DFT results

Ti<sub>8</sub>Co<sub>2</sub>CuC<sub>8</sub> (P4/nmm, No. 129); r²SCAN; formation enthalpy -0.79 eV/atom
Bi<sub>2</sub>S<sub>5</sub> (P-1, No. 2); r2SCAN+rVV10; formation enthalpy -0.29 eV/atom
NaMoRe<sub>2</sub>O<sub>6</sub> (P-1, No. 2); r²SCAN; formation enthalpy -1.77 eV/atom
Co3Cu5 (R-3m); PBEsol; formation enthalpy 0.11 eV/atom
Hg<sub>4</sub>Po<sub>3</sub>Te (Pm, No. 6); r2SCAN+rVV10; formation enthalpy 0.00 eV/atom
Li3MnO4 (Pmn21); r2SCAN+U; formation enthalpy -1.99 eV/atom
La4NiTi2N7 (Immm); r²SCAN; formation enthalpy -1.50 eV/atom
SrW<sub>2</sub>O<sub>7</sub> (P-1, No. 2); r²SCAN; formation enthalpy -2.63 eV/atom
La<sub>2</sub>Ga<sub>2</sub>AlN<sub>5</sub> (Pnma, No. 62), no spin; r²SCAN; formation enthalpy -1.12 eV/atom
K2Ba2SCl4 (P4/nmm); r²SCAN; formation enthalpy -2.46 eV/atom
Tl2Cd3Te4 (Pm), no spin; r2SCAN+rVV10; formation enthalpy -0.43 eV/atom
BaWC<sub>2</sub> (Cmce, No. 64); r2SCAN+rVV10; formation enthalpy 0.09 eV/atom
Fe<sub>2</sub>Au<sub>5</sub>As<sub>3</sub> (P2<sub>1</sub>/c, No. 14); r2SCAN+rVV10; formation enthalpy 0.00 eV/atom
Cu<sub>2</sub>AuO<sub>3</sub> (C2, No. 5); r²SCAN; formation enthalpy -0.52 eV/atom
GaMo<sub>3</sub>O<sub>6</sub> (C2/m, No. 12); r²SCAN; formation enthalpy -1.86 eV/atom
PtTiS<sub>2</sub> (P3m1, No. 156); r²SCAN; formation enthalpy -0.82 eV/atom
LiSi2N3 (Cmc21); r²SCAN; formation enthalpy -1.32 eV/atom
Sr<sub>2</sub>Al<sub>6</sub>O<sub>11</sub> (Pnnm, No. 58); r²SCAN; formation enthalpy -3.33 eV/atom
LiAl(SeO<sub>4</sub>)<sub>2</sub> (P-4, No. 81); r²SCAN; formation enthalpy -1.41 eV/atom
Fe<sub>2</sub>NbSn (Fm-3m, No. 225); PBEsol; formation enthalpy -0.13 eV/atom
Rb<sub>3</sub>K(BF<sub>4</sub>)<sub>4</sub> (P2<sub>1</sub>/m, No. 11); r²SCAN; formation enthalpy -3.25 eV/atom
Ti3NbAs5 (R3m); r2SCAN+rVV10; formation enthalpy -0.83 eV/atom
HfZr<sub>2</sub>O<sub>6</sub> (Pbca, No. 61); r²SCAN; formation enthalpy -3.75 eV/atom
In<sub>2</sub>MoO<sub>6</sub> (P4<sub>2</sub>/mnm, No. 136); r²SCAN; formation enthalpy -1.89 eV/atom
HfCrSn<sub>2</sub> (I4/mmm, No. 139); r²SCAN; formation enthalpy -0.09 eV/atom
LaF (P42/m); r²SCAN; formation enthalpy -2.70 eV/atom
NiBBi (P-1); r2SCAN+rVV10; formation enthalpy -0.11 eV/atom
GaHfF<sub>7</sub> (Pmna, No. 53); r2SCAN+rVV10; formation enthalpy -3.56 eV/atom
BaCuFeO<sub>3</sub> (Pna2<sub>1</sub>, No. 33); r2SCAN+U; formation enthalpy -1.83 eV/atom
GaRuO4 (P2/c); r²SCAN; formation enthalpy -1.45 eV/atom
ZnMn<sub>2</sub>SiS<sub>5</sub> (Cmm2, No. 35); r2SCAN+rVV10; formation enthalpy -0.94 eV/atom
AlTiSe<sub>3</sub> (P2<sub>1</sub>/m, No. 11); r2SCAN+U+rVV10; formation enthalpy -1.12 eV/atom